[DFT-r2SCAN] Co₂Ta₂Ti₃ [C2/m]: rigidity modulus = 48.1 GPa, elastic modulus (E) = 131 GPa, Poisson ratio (ν) = 0.37, crystallographic density Dx = 9.65 g/cm³, K = 163 GPa, universal anisotropy = 2.2
[DFT-r2SCAN] FeTa₃W₂ [P4/mmm]: rigidity modulus = 87.6 GPa, elastic modulus (E) = 234 GPa, Poisson ratio (ν) = 0.34, crystallographic density Dx = 16.6 g/cm³, K = 237 GPa, universal anisotropy = 0.17
[DFT-r2SCAN] CoGeTa₄ [P4/mcc]: rigidity modulus = 130 GPa, elastic modulus (E) = 327 GPa, Poisson ratio (ν) = 0.25, crystallographic density Dx = 14.7 g/cm³, K = 222 GPa, universal anisotropy = 0.01
[r2SCAN+U] FeLa₃O₆ [Cmc2₁]: rigidity modulus = 46.9 GPa, elastic modulus (E) = 125 GPa, Poisson ratio (ν) = 0.33, crystallographic density Dx = 5.94 g/cm³, K = 122 GPa, universal anisotropy = 0.26
[DFT-r2SCAN] CaRhBi [Pnma]: rigidity modulus = 26.8 GPa, elastic modulus (E) = 72.2 GPa, Poisson ratio (ν) = 0.35, crystallographic density Dx = 8.43 g/cm³, K = 76.4 GPa, universal anisotropy = 0.39
[DFT-r2SCAN] CaCu₆Sn₂ [P4/mmm]: rigidity modulus = 31.9 GPa, elastic modulus (E) = 85.1 GPa, Poisson ratio (ν) = 0.33, crystallographic density Dx = 7.18 g/cm³, K = 85.0 GPa, universal anisotropy = 2.8
[DFT-r2SCAN] CaLa₂Mg₅ [I4/mmm]: rigidity modulus = 13.9 GPa, elastic modulus (E) = 36.4 GPa, Poisson ratio (ν) = 0.31, crystallographic density Dx = 3.16 g/cm³, K = 31.9 GPa, universal anisotropy = 6.8
[r2SCAN+rVV10] Sr2PdAuSb2 [P-6m2]: rigidity modulus = 29.1 GPa, elastic modulus (E) = 75.1 GPa, Poisson ratio (ν) = 0.29, crystallographic density Dx = 7.29 g/cm³, K = 54.6 GPa, universal anisotropy = 0.50
[DFT-r2SCAN] Al₃AuMg₃Si₂ [P6̄2m]: rigidity modulus = 51.7 GPa, elastic modulus (E) = 130 GPa, Poisson ratio (ν) = 0.26, crystallographic density Dx = 4.29 g/cm³, K = 88.6 GPa, universal anisotropy = 0.12
[DFT-r2SCAN] TaNb2O6 [P42/mnm]: rigidity modulus = 106 GPa, elastic modulus (E) = 277 GPa, Poisson ratio (ν) = 0.31, crystallographic density Dx = 7.19 g/cm³, K = 243 GPa, universal anisotropy = 2.2
[DFT-r2SCAN] AgMg₃Pd₂Y₃ [P6̄2m]: rigidity modulus = 20.0 GPa, elastic modulus (E) = 54.8 GPa, Poisson ratio (ν) = 0.37, crystallographic density Dx = 5.49 g/cm³, K = 71.0 GPa, universal anisotropy = 0.53
[DFT-r2SCAN] C₆CoErN₆ [P6₃/mmc]: rigidity modulus = 16.6 GPa, elastic modulus (E) = 45.6 GPa, Poisson ratio (ν) = 0.37, crystallographic density Dx = 2.09 g/cm³, K = 57.1 GPa, universal anisotropy = 4.8
[DFT-r2SCAN] AgCdO2 [C2/m]: rigidity modulus = 34.3 GPa, elastic modulus (E) = 94.3 GPa, Poisson ratio (ν) = 0.38, crystallographic density Dx = 8.05 g/cm³, K = 125 GPa, universal anisotropy = 0.22
[DFT-r2SCAN] HfPd2Au4 [C2/m]: rigidity modulus = 48.8 GPa, elastic modulus (E) = 133 GPa, Poisson ratio (ν) = 0.37, crystallographic density Dx = 16.5 g/cm³, K = 166 GPa, universal anisotropy = 0.94
[DFT-r2SCAN] BIrLi [Fddd]: rigidity modulus = 74.8 GPa, elastic modulus (E) = 196 GPa, Poisson ratio (ν) = 0.31, crystallographic density Dx = 9.49 g/cm³, K = 173 GPa, universal anisotropy = 0.55
[r2SCAN+rVV10] In₂Li₂SeTe₃ [C2]: rigidity modulus = 12.5 GPa, elastic modulus (E) = 32.8 GPa, Poisson ratio (ν) = 0.32, crystallographic density Dx = 4.75 g/cm³, K = 29.4 GPa, universal anisotropy = 1.0
[r2SCAN+rVV10] MgSb [Pbca]: rigidity modulus = 22.6 GPa, elastic modulus (E) = 58.1 GPa, Poisson ratio (ν) = 0.29, crystallographic density Dx = 4.52 g/cm³, K = 45.3 GPa, universal anisotropy = 0.51
[DFT-r2SCAN] PSSc₄Se₂ [P2/m]: rigidity modulus = 59.7 GPa, elastic modulus (E) = 148 GPa, Poisson ratio (ν) = 0.24, crystallographic density Dx = 4.31 g/cm³, K = 94.0 GPa, universal anisotropy = 0.60
[DFT-r2SCAN] AuLaSn [F4̄3m]: rigidity modulus = 30.3 GPa, elastic modulus (E) = 80.2 GPa, Poisson ratio (ν) = 0.32, crystallographic density Dx = 8.93 g/cm³, K = 75.2 GPa, universal anisotropy = 0.21
[DFT-r2SCAN] BaPdSn [P2₁3]: rigidity modulus = 16.2 GPa, elastic modulus (E) = 43.8 GPa, Poisson ratio (ν) = 0.36, crystallographic density Dx = 6.57 g/cm³, K = 50.8 GPa, universal anisotropy = 0.03
[DFT-r2SCAN] BaNbO₆Te [P3̄1c]: rigidity modulus = 30.5 GPa, elastic modulus (E) = 81.9 GPa, Poisson ratio (ν) = 0.34, crystallographic density Dx = 5.20 g/cm³, K = 73.4 GPa, universal anisotropy = 1.9
[DFT-r2SCAN] AuPt₄Zn₅ [P4/mmm]: rigidity modulus = 57.4 GPa, elastic modulus (E) = 156 GPa, Poisson ratio (ν) = 0.35, crystallographic density Dx = 15 g/cm³, K = 178 GPa, universal anisotropy = 0.53
[DFT-r2SCAN] CoGdH₆ [R3̄m]: rigidity modulus = 55.5 GPa, elastic modulus (E) = 137 GPa, Poisson ratio (ν) = 0.23, crystallographic density Dx = 6.13 g/cm³, K = 83.8 GPa, universal anisotropy = 0.23
[DFT-r2SCAN] ScHf3S6 [C2/m]: rigidity modulus = 54.5 GPa, elastic modulus (E) = 135 GPa, Poisson ratio (ν) = 0.23, crystallographic density Dx = 6.41 g/cm³, K = 83.8 GPa, universal anisotropy = 0.44
[DFT-r2SCAN] CaIr3Si7 [R-3c]: rigidity modulus = 101 GPa, elastic modulus (E) = 255 GPa, Poisson ratio (ν) = 0.26, crystallographic density Dx = 8.10 g/cm³, K = 178 GPa, universal anisotropy = 0.04
[DFT-r2SCAN] Cu₄La₁₁Si₆ [C2/m]: rigidity modulus = 27.9 GPa, elastic modulus (E) = 72.0 GPa, Poisson ratio (ν) = 0.29, crystallographic density Dx = 5.82 g/cm³, K = 57.0 GPa, universal anisotropy = 0.28
[DFT-r2SCAN] GeLaMgSi [I4₁/amd]: rigidity modulus = 55.3 GPa, elastic modulus (E) = 132 GPa, Poisson ratio (ν) = 0.20, crystallographic density Dx = 4.96 g/cm³, K = 72.1 GPa, universal anisotropy = 0.06
[DFT-r2SCAN] Ba₂Ca₃Sr₃ [Pmmm]: rigidity modulus = 5.3 GPa, elastic modulus (E) = 14.0 GPa, Poisson ratio (ν) = 0.31, crystallographic density Dx = 2.54 g/cm³, K = 12.5 GPa, universal anisotropy = 4.2
[DFT-r2SCAN] Ca2(SO3)2·H2O [Pbcn]: rigidity modulus = 25.1 GPa, elastic modulus (E) = 65.7 GPa, Poisson ratio (ν) = 0.31, crystallographic density Dx = 2.54 g/cm³, K = 55.0 GPa, universal anisotropy = 0.68
[DFT-r2SCAN] FeIrLaSi₂ [I4̄m2]: rigidity modulus = 71.6 GPa, elastic modulus (E) = 179 GPa, Poisson ratio (ν) = 0.25, crystallographic density Dx = 8.53 g/cm³, K = 115 GPa, universal anisotropy = 0.50
[r2SCAN+rVV10] P₄SbSr₈ [C2/m]: rigidity modulus = 10.6 GPa, elastic modulus (E) = 27.5 GPa, Poisson ratio (ν) = 0.29, crystallographic density Dx = 2.96 g/cm³, K = 21.1 GPa, universal anisotropy = 0.75
[DFT-r2SCAN] AlGa₃N₄ [Cm]: rigidity modulus = 118 GPa, elastic modulus (E) = 296 GPa, Poisson ratio (ν) = 0.25, crystallographic density Dx = 5.45 g/cm³, K = 201 GPa, universal anisotropy = 0.11